Simulation summary

rev-vdW-DF2//r2SCAN+rVV10 run on α-cristobalite SiO2(101) with 4.9 single silanols per nm², reaction O-H* + BCl3 + NH3 → O-BCl2* + NH3·HCl (first ligand exchange), 1.63 nm² cell (remark: not checked against measurements) finished: co-adsorption energy of both molecules before reaction (negative if bound) = -1.33 eV, reaction energy (from the separated reactants to the adsorbed products, before desorption) = -2.18 eV
RPBE//r2SCAN+rVV10 run on MgF2(110), ligand transfer F* + Sn(acac)2 → acac* + SnF(acac), which hands acac to a top Mg atom (originally bonded to 5 F), surface unit cell of 1.58 nm² (remark: r2SCAN+rVV10 missed its lab check on barriers; a lower path may exist; crowded by its periodic images; the saddle may be that of another motion) finished: activation barrier (from an intermediate) = 0.80 eV, transition-state energy (relative to the separated reactants) = 1.36 eV, reverse barrier (from an intermediate) = 0.11 eV
PBEsol ΔSCF on r2SCAN+rVV10 geometries run on bare α-Al2O3(0001), Cl atom (bonded to Al of the surface; one of 2 alike) of reacted WOCl4 (split into Cl2OW (on Al and O) and 2 × Cl (on Al)), coverage 0.73 per nm² (remark: not checked against measurements; other products may be lower) finished: core-level Cl 2p3/2 binding-energy shift (relative to Cl bonded to W in gaseous WOCl4) = -2.98 eV
HSE run on bixbyite In2O3 [Ia-3], W on In's site next to a vacancy of In, charge +1, spin 1/2, on the In site with 6 O at a mean 2.18 Å and the In site with 6 O at a mean 2.19 Å, about C1 symmetry, nucleus: O with 3 In at 2.16 to 2.30 Å, with the most spin (remark: this charge is never the stable one) finished: principal ¹⁷O hyperfine value (smallest in size) = 83.8 MHz, principal ¹⁷O hyperfine value (middle in size) = 84.4 MHz, principal ¹⁷O hyperfine value (largest in size) = -302 MHz, core-polarization part of the isotropic ¹⁷O hyperfine coupling = 111 MHz
PBEsol ΔSCF on r2SCAN+rVV10 geometries run on hydroxylated (-111) face of monoclinic-phase HfO2 bearing 2.3 terminal and 2.3 bridging OH groups per square nanometer, C atom (in C12H30HfN3; bonded to 2 H, N, C and Hf) of the adsorbed product of the step O-H* + Hf(NEt2)4 → O-Hf(NEt2)3* + HNEt2, surface coverage 0.76 nm⁻² (remark: not checked against measurements; the product may have lower forms) finished: core-level C 1s binding-energy shift (relative to C bonded to 2 H, N and C in gaseous Hf(NEt2)4, a mean over 8 such atoms) = -0.03 eV
DD-r2SCAN + one-dimensional multiphonon theory with HSE06 coupling run on hexagonal La2O3, antimony substitutional on lanthanum, spin-polarized, total moment 0 μB at charge state +2 and 1 μB at charge state +1, not the lowest-energy structure but a metastable one at charge state +2 (remark: one charge is never the lowest (negative U); from an extrapolated curve; other routes probably dominate; such values missed their lab check badly, and real capture can be far faster) finished: direct multiphonon capture cross-section at 300 K (electron capture at charge +2) = 1.5e-21 cm²
PBEsol on HSE06 geometries run on Al0.25Ga0.75N/Si3N4 heterostructure formed on the polar surfaces of Al0.25Ga0.75N, N dangling bond (backed by two Si and one Al) with Se in place of the N (charge +2; 1.4 Å into the amorphous Si3N4 from the interface at the metal face (0001) of Al0.25Ga0.75N; nearest its centre are Se at 0.0 Å, Si at 2.3 Å and Si at 2.3 Å) in a stack (remark: atoms' shifts narrowly missed their lab check; one small model of the interface; includes a wider rearrangement of the stack; its carriers may lie in a trap of the stack's own; a bond of the stack has broken) finished: initial-state Si 2p binding-energy shift caused by the defect (mean over 2 atoms 2.3 Å from the defect's centre) = 0.53 eV, initial-state Al 2p binding-energy shift caused by the defect (one atom 2.4 Å from the defect's centre) = 0.50 eV, initial-state N 1s binding-energy shift caused by the defect (one atom 2.9 Å from the defect's centre) = 0.50 eV, initial-state N 1s binding-energy shift caused by the defect (one atom 3.0 Å from the defect's centre) = 0.64 eV, initial-state N 1s binding-energy shift caused by the defect (mean over 2 atoms 3.1 Å from the defect's centre) = 0.69 eV, initial-state N 1s binding-energy shift caused by the defect (one atom 3.2 Å from the defect's centre, the lower in value of 2 sorts there) = 0.61 eV
DD-PBE0 on HSE06 geometries run on rutile SnO2 [P4_2/mnm], sulfur substitutional on oxygen, charge +1, spin 1/2, about C2v symmetry, nucleus: Sn with 5 O at 1.96 to 2.10 Å and 1 S at 2.40 Å, 2.4 Å from the atom with the most spin, mean of 2 alike (remark: this charge is never the stable one; the isotropic part lacks core polarization) finished: isotropic ¹¹⁹Sn hyperfine coupling a = 130 MHz, axial ¹¹⁹Sn hyperfine coupling b (A∥ = a + 2b) = 5.41 MHz
optB86b-vdW run on bilayer of GaSe-type Ga2SSe (S-Ga-Ga-Se from the bottom) on SnS2 sliding from AbC AbbA to AbC BccB stacking, atomic planes listed from the bottom, A/B/C for anions, layers strained to share one in-plane unit cell (remark: not checked against measurements; sensitive to the choice of valence shells) finished: interlayer binding energy (in AbC AbbA stacking) = 19.48 meV/Å², sliding barrier (out of AbC AbbA stacking) = 18.39 meV per unit cell, sliding barrier per area (out of AbC AbbA stacking) = 1.570 meV/Å², sliding barrier (out of AbC BccB stacking) = 14.46 meV per unit cell, peak interlayer shear stress (out of AbC AbbA stacking) = 365 MPa
ωB97M-V/SMD//B3LYP-D4 run on second intermediate in the aqueous cleavage of the Si-O bond of Si(CF3)(OH)2-OSiH3 (a cluster model of a low-k film or a silane's monolayer) by HF with H3O⁺, 3 further explicit waters, etchant at 1 mol/L, its parts already together, associative path; at this point: adduct finished: Si-O Wiberg bond order (bond to the leaving group) = 0.41, intrinsic atomic orbital charge on the central Si = 1.78 e, intrinsic atomic orbital charge on the leaving O = -0.86 e, Si-F Wiberg bond order (new bond) = 0.52
HSE run on zinc blende Si0.5Ge0.5, interstitial vanadium, an ordered alloy, charge +1, spin 2, about Td symmetry, nucleus: Si with 4 Ge at 2.40 Å, 4.62 Å from the atom with the most spin, mean of 12 alike (remark: the ground state is unsure; a mean over unlike nuclei or directions; the isotropic part lacks core polarization) finished: principal ²⁹Si hyperfine value (smallest in size) = -2.34 MHz, principal ²⁹Si hyperfine value (middle in size) = -2.41 MHz, principal ²⁹Si hyperfine value (largest in size) = -2.68 MHz
ωB97M-V/SMD//B3LYP-D4 run on aqueous cleavage of the Si-H bond of Si(OSiH3)(SiH3)2-H (a cluster model of silicon's native oxide) by acid hydrolysis with H3O⁺, direct mechanism with no adduct intermediate, 3 additional explicit waters, etchant concentration 1 mol/L (remark: this method missed its lab check; a structure keeps a stray imaginary mode; probably too high, as the hydronium must stay beside the bond) finished: electronic energy of the transition state relative to the separated reactants (Si-O forms, Si-H breaks and 3 H transfers) = 70.3 kJ/mol
G0W0@ωB97X-D3(BJ)//ωB97X-D3(BJ) run on gaseous Mo(NtBu)2Cl, name: bis(tert-butylimido)chloromolybdenum (remark: not checked against measurements) finished: binding energy of occupied level 7 (counted from the highest, with levels of like energy grouped) = 12.2 eV, binding energy of occupied level 8 (counted from the highest, with levels of like energy grouped) = 12.5 eV, binding energy of occupied level 9 (counted from the highest, with levels of like energy grouped) = 12.8 eV, binding energy of occupied level 10 (counted from the highest, with levels of like energy grouped) = 13.0 eV, binding energy of occupied level 11 (counted from the highest, with levels of like energy grouped) = 13.3 eV, binding energy of occupied level 12 (counted from the highest, with levels of like energy grouped) = 14.1 eV
LAK on r2SCAN geometries run on amorphous In-Ga mixed oxide with a molar In-to-Ga ratio of 1:5, Ga atom (bonded to 4 O; to 5 O without the defect; 2.59 Å from the defect) at an O vacancy (charge 0; the missing O was bonded to 3 Ga; nearest metals Ga at 1.9 Å, Ga at 2.2 Å, Ga at 2.4 Å, Ga at 2.6 Å and Ga at 3.9 Å) (remark: such values missed their lab check; a learned potential made the glass; the sign means little, as η is near 1) finished: quadrupole coupling C_Q of ⁷¹Ga = 23.2 MHz
B3LYP-D4/C-PCM run on the fourth intermediate in the aqueous cleavage of the Si-N bond of Si(NHSiH3)(OH)2-NHSiH3 (a cluster model of silicon nitride) by acid hydrolysis with H3O⁺, 3 further explicit waters, etchant at 1 mol/L, associative path; at this point: adduct finished: Si-N distance (bond to the leaving group) = 1.991 Å
ωB97M-V/SMD//B3LYP-D4 with 12 explicit outer waters run on the aqueous equilibrium [Ce(HSO4)(H2O)7]³⁺ ⇌ [Ce(SO4)(H2O)7]²⁺ + H⁺, ligand, in any protonation state: sulfate (remark: this method missed its lab check; the method's mean absolute error on like measurements is 1.6 log units) finished: pKa at 25 °C = -7.2, standard Gibbs energy of reaction at 25 °C = -41.0 kJ/mol
HSE run on monoclinic ZrO2, native oxygen interstitial, total spin moment of 1 μB in the +1 charge state and 0 μB in the 0 charge state (remark: one charge is never the lowest (negative U)) finished: mass-weighted displacement ΔQ between the charge states (+1/0) = 5.63 amu^½ Å, largest displacement of an atom between the charge states (+1/0) = 0.85 Å
HSE06 on r2SCAN geometries run on amorphous In-Ga mixed oxide with a molar In-to-Ga ratio of 1:2, Ga atom (bonded to 6 O; to 5 O without the defect; 2.91 Å from the defect) at interstitial H (charge -1; as a hydroxyl; nearest metals In at 2.5 Å, In at 2.5 Å, In at 2.5 Å, Ga at 2.9 Å and Ga at 3.1 Å) (remark: such values missed their lab check; a learned potential made the glass; metals trap two of the electrons, and in HSE06 such forms are almost never as stable as charge +1; includes a lasting rearrangement of the glass; the sign means little, as η is near 1) finished: quadrupole coupling C_Q of ⁷¹Ga = -12.8 MHz
HSE run on wurtzite AlN, hafnium-titanium pair (Hf_Al–Ti_Al), charge +1, spin 1/2, about Cs symmetry, nucleus: N with 2 Al at 1.88 Å, 1 Hf at 2.01 Å and 1 Ti at 2.08 Å, 2.08 Å from the atom with the most spin finished: isotropic ¹⁴N hyperfine coupling a = -3.32 MHz, axial ¹⁴N hyperfine coupling b (A∥ = a + 2b) = 1.56 MHz, quadrupole coupling eQVzz/h of ¹⁴N = -1.13 MHz, field-gradient asymmetry η = 0.33, net spin on the atom (in its Voronoi cell) = 0.036 electrons, net s spin on the atom (in its PAW sphere) = -0.001 electrons
DD-RSH-CAM run on ordered Ga0.125Al0.875N [Cm], lithium substitutional on gallium, ordered alloy finished: distance from the Li atom to its nearest neighbour, N (charge -1) = 1.95 Å, displacement of the Li atom from the lattice site (charge -1) = 0.23 Å, distance from the Li atom to its nearest neighbour, N (charge -2) = 2.01 Å, displacement of the Li atom from the lattice site (charge -2) = 0.01 Å
B3LYP-D4/C-PCM run on the second intermediate in the aqueous cleavage of the Si-N bond of Si(NHSiH3)2(NH2)-NHSiH3 (a cluster model of silicon nitride) by F⁻ with NH4⁺, 3 further explicit waters, etchant at 1 mol/L, its parts already together, associative path; at this point: adduct finished: Si-N distance (bond to the leaving group) = 1.778 Å, Si-F distance (new bond) = 1.830 Å, angle between the new bond and the bond to the leaving group = 85 degrees
HSE06 on r2SCAN geometries run on amorphous In-Zn oxide (In:Zn = 1:2), In atom (bonded to 6 O; 2.85 Å from the defect) at interstitial H (charge -1; as a hydroxyl; nearest metals In at 2.5 Å, In at 2.6 Å, In at 2.8 Å, In at 2.9 Å and In at 3.3 Å) (remark: such values missed their lab check, which had only other elements; a learned potential made the glass; metals trap two of the electrons, and in HSE06 such forms are almost never as stable as charge +1; includes a lasting rearrangement of the glass) finished: quadrupole coupling C_Q of ¹¹⁵In = -157 MHz
HSE06 on r2SCAN geometries run on MgZnO2:Al (space group Pmc2₁) with Al substituting 12.5% of Zn, [Al_Zn] = 2.6×10²¹ cm⁻³, ordered alloy supercell, periodic charge-neutral doping, pristine r2SCAN lattice constants, SOC not included (remark: not checked against measurements) finished: dopant scattering potential for electrons (rms matrix element times cell volume, between states 0.96 Å⁻¹ apart and 1.88 eV from the band edge) = 19 eV Å³
PBEsol on HSE06 geometries run on HfZrO4 [Pc], Sc on Hf's site next to Y on Hf's site, polar orthorhombic phase, Hf and Zr in alternate (001) planes, charge -1, spin 1/2, about C1 symmetry, nucleus: Zr with 7 O at 2.04 to 2.24 Å, 2.14 Å from the atom with the most spin (remark: this charge is never the stable one; the isotropic part is numerically unsure by about 3 MHz; the isotropic part lacks core polarization) finished: isotropic ⁹¹Zr hyperfine coupling a = 4.96 MHz
HSE run on c-BN, vacancy-hydrogen pair (V_B–H_i), charge -1, spin 1/2, about Cs symmetry, nucleus: B with 4 N at 1.49 to 1.60 Å, 3.06 Å from the atom with the most spin, mean of 2 alike (remark: in a test radical the isotropic part was over 25% off the all-electron value) finished: isotropic ¹¹B hyperfine coupling a = -3.08 MHz, axial ¹¹B hyperfine coupling b (A∥ = a + 2b) = 0.63 MHz
HSE run on wurtzite GaN [P63mc], Mn on Ga's site next to Sc on Ga's site, charge -1, spin 5/2, about Cs symmetry, nucleus: Mn with 4 N at 2.06 to 2.08 Å, part of the defect and with the most spin finished: net spin on the atom (in its Voronoi cell) = 4.552 electrons, net s spin on the atom (in its PAW sphere) = 0.028 electrons, net p spin on the atom (in its PAW sphere) = 0.072 electrons, net d spin on the atom (in its PAW sphere) = 4.289 electrons
r²SCAN run on amorphous In-Ga mixed oxide with a molar In-to-Ga ratio of 3:1, In atom (bonded to 5 O; 3.60 Å from the defect) at an O vacancy (charge +2; the missing O was bonded to 3 In and 1 Ga; nearest metals In at 2.1 Å, In at 2.2 Å, In at 2.6 Å, Ga at 2.6 Å and In at 3.6 Å) (remark: such values missed their lab check, which had only other elements; a learned potential made the glass) finished: quadrupole coupling C_Q of ¹¹⁵In = 232 MHz, field-gradient asymmetry η = 0.29
r2SCAN+rVV10 run on rocksalt-structured GaN with 12.5% of its cation sites taken by Li and 12.5% by Ta, fully relaxed Ga36Li6Ta6N48 supercell, one special quasi-random structure finished: effective coordination number of Ga = 5.6, mean bond length of Ga = 2.096 Å, effective coordination number of Ta = 5.5, mean bond length of Ta = 2.075 Å, effective coordination number of Li = 5.8, mean bond length of Li = 2.212 Å
r2SCAN+rVV10 run on a single Sb adatom at an A step (with a square microfacet) of Hf(0001) (remark: this method missed its lab check on barriers; the slab's magnetism may be an artefact) finished: barrier for descending the step by a hop, from its upper edge = 0.869 eV
HSE run on O-back-bonded Si dangling bond (two Si neighbours plus one O) near SiO2 on Si(001), model 3, 0.7 Å into the Si from interface 2, total charge -1, reaction: Si-H + H in a bond of the channel → bare Si + H2 (remark: one path at one site in one model; the bonds that change differ from those named; the climb out of an intermediate well exceeds this barrier; more than one step, with one saddle converged; the products have a lower arrangement; this method missed its lab check) finished: reverse barrier = 0.19 eV
binary-encounter-Bethe (BEB) theory on G0W0 levels//ωB97X-D3(BJ) run on gaseous AlCl2(OH2), name: aquadichloroaluminium (remark: not checked against measurements) finished: electron-impact ionization rate coefficient (Maxwellian electrons, kT = 2 eV) = 5.3e-16 m³/s, electron-impact ionization rate coefficient (Maxwellian electrons, kT = 3 eV) = 3.6e-15 m³/s, electron-impact ionization rate coefficient (Maxwellian electrons, kT = 5 eV) = 2.1e-14 m³/s, electron-impact ionization rate coefficient (Maxwellian electrons, kT = 10 eV) = 9.8e-14 m³/s
HSE06 ΔSCF on r2SCAN+rVV10 geometries run on amorphous InGaZnO4 surface at a coverage of 6.9 OH per nm², C atom (in C2H5Ga; bonded to 3 H and C) of the adsorbed product of the step O-H* + O-GaEt2* → (O)2GaEt* + C2H6 (earlier: GaEt3 binds at O-H and loses Et as C2H6), surface coverage 0.86 nm⁻² (remark: not checked against measurements; one small patch, and a learned potential made the glass; the surface is metastable, as it has a lower form; the product may have lower forms) finished: core-level C 1s binding-energy shift (relative to C bonded to 3 H and C in gaseous GaEt3) = -1.01 eV